HLE16 gives Sc2CrSbO8 [Cmmm] (remark: doubtful) a computed largest eigenvalue gap in the neighborhood of the Fermi level of 0.932 eV. GGA-PBEsol predicts that the (010) surface plane of CdHg2Zn2Te5 [R3m] (film 8.9 angstroms in thickness) has a specific surface energy of 0.22 J m-2. HSEsol gives the (110) surface plane of CaZr4Zn5 [P4/mmm] (film 9.5 angstroms in thickness) (remark: doubtful: it includes the strain energy of another functional's geometry) a specific surface energy of 1.59 J m-2. optPBE-vdW gives Y2GaSnGe [Cm] a DOS near EF (about ±0.4 eV) of 0.518 states/eV per atom. DFT-LDA predicts that the (110) surface plane of Co2Pd3Ni4 [C2/m] (film 10.2 angstroms in thickness) (remark: doubtful: it includes the strain energy of another functional's geometry) has a specific surface energy of 2.84 J m-2. GGA-PBEsol gives the (010) surface plane of FeB4 [Pnnm] (film 7.9 angstroms in thickness) a magnetic moment of 0.05 μ_B/atom. GAM predicts that aluminum at the tungsten position (site 2 of 2) in W2V2S5Se3 [P3m1] (1/6 substitution) has a DOS near EF (about ±0.4 eV) of 0.356 states/eV per atom, a degree of spin polarisation around EF of -5.08 %, a total spin magnetic moment of the cell of 5.902 Bohr magnetons and a maximum local spin moment of 1.244 Bohr magnetons. r²SCAN predicts that Zr2Au2AlGa [P-4m2] has a bulk modulus of 128 GPa.